dissociative step O2* → 2 O* on the Ir(111) slab precovered to 1.9 hfac nm⁻², 1.61 nm² cell, hfac: hexafluoroacetylacetonate
functional: rev-vdW-DF2
remark: this method missed its lab check on clean surfaces' barriers; the clean surface's cell may differ in width
coverage-induced shift of the transition-state energy from its clean-surface value, both relative to the gas phase: 0.13 eV

Mo((CH3)3CN)2Cl2* → Mo(CH3C(CH2)(CH3)N)((CH3)3CN)Cl2* + H* over Mo(110) at 14.3 preadsorbed Zn per nm², 1.75 nm² surface supercell
functional: rev-vdW-DF2
remark: this method missed its lab check on clean surfaces' barriers; the clean surface was searched harder than the layer
coverage-induced shift of the transition-state energy from its clean-surface value, both relative to the gas phase: 5.18 eV

reaction Rh(EtCp)(chd)* + H* → Rh(chd)* + EtCpH* on Rh(211) precovered with 11.2 H per nm², 1.78 nm² cell, EtCpH: 1-ethylcyclopentadiene, chd: 1,3-cyclohexadiene
functional: rev-vdW-DF2
remark: this method missed its lab check on clean surfaces' barriers; the clean surface's value is doubtful; an earlier saddle may be higher; it binds differently on the clean surface; the clean surface's cell may differ in width
coverage-induced shift of the transition-state energy from its clean-surface value, both relative to the gas phase: -1.24 eV

reaction Ru(Me-amd)2(CO)2* → Ru(Me-amd)(CO)2* + Me-amd* on Ru(10-15) precovered with 17.7 Si per nm², 1.69 nm² cell, Me-amd: N,N'-dimethylacetamidinate
functional: optB88-vdW//rev-vdW-DF2
remark: the same calculation in rev-vdW-DF2 missed its lab check on clean surfaces' barriers; the surface itself rearranges; the layer is metastable; DFT didn't follow the whole path; it binds differently on the clean surface; the clean surface's cell may differ in width
coverage-induced shift of the transition-state energy from its clean-surface value, both relative to the gas phase: 3.23 eV